Calculated properties

Within HSE06, LaIrH6 (R-3m) is found to have a calculated least direct gap of 3.30 eV and a calculated band gap with spin-orbit coupling of 3.13 eV.
Within r2SCAN, PtXeF8 (P-1) is found to have a calculated least direct gap of 2.10 eV.
Within HSE06, SiHF3 (trifluorosilane) (Pnma) is found to have a calculated least direct gap of 10.41 eV.
TiSiO4 (titanium orthosilicate) (P3121) was studied in HSE06, where its calculated least direct gap equals 6.17 eV.
Within r²SCANh, SrAc2SeF6 (P-3m1) is found to have a calculated least direct gap of 4.72 eV, a density of 6.82 g/cm³ and an energy above competing phases of 13 meV/atom.
Within HSE06, KCdSb (P63/mmc) is found to have a calculated least direct gap of 0.83 eV.
Within r²SCAN+U, LiNiVF6 (P42nm) is found to have a calculated least direct gap of 1.90 eV.
Within r²SCAN+U, NaMnO2 (sodium manganese(III) oxide) (I-42d) is found to have a calculated least direct gap of 1.43 eV.
Within HSE06, KTlBr2 (Amm2) is found to have a calculated least direct gap of 3.48 eV.
LiBaNbSe4 (I-4) was studied in r²SCANh, where its calculated least direct gap equals 2.06 eV, its density equals 4.29 g/cm³ and its energy above competing phases equals 16 meV/atom.
Cs2CoBrF3 (P-3m1) was studied in r2SCAN, where its calculated least direct gap equals 2.29 eV.
Sr2Zn2O(BO3)2 (P-6) was studied in HSE06, where its calculated least direct gap equals 4.56 eV.
Within PBE, Cs2S (Fm-3m) is found to have a calculated least direct gap of 2.52 eV.
Within HSE06, ordered Mg0.5Zn0.5S (I-42d) is found to have a calculated least direct gap of 3.88 eV, a density of 2.99 g/cm³ and an energy above competing phases of 19 meV/atom.
Within HSE06, NaTl2LuF6 (Fm-3m) is found to have a calculated least direct gap of 5.72 eV.
NaPrTe2 (Fd-3m) was studied in HSE06 (remark: 4f levels left out), where its calculated least direct gap equals 1.68 eV.